We ran GGA-PBEsol on tetragonal AgK₅O₂Pd (P4/mmm) and found that its average volume per atom is 28.5 Å3/atom.